Calculated properties

| Formula | Case | Method | Remark | Spin-state splitting EBS-singlet − E_triplet [kJ mol⁻¹] |
|---|---|---|---|---|
| gaseous NiCl2(NMe3) | - | PBE0-D3(BJ) | - | 43.5 |
| gaseous Fe(PF3)3 | - | r2SCAN-D4//PBE0-D3(BJ) | - | 67.7 |
| gaseous Ru(guan)2 | guan: N,N'-diisopropyl-2-dimethylamidoguanidinato | r2SCAN-D4//PBE0-D3(BJ) | - | 49.6 |
| gaseous MoHF3 | - | PBE0-D3(BJ) | - | 39.9 |
| gaseous CoI | - | PBE0-D3(BJ) | spin-orbit coupling is treated only roughly | 73.9 |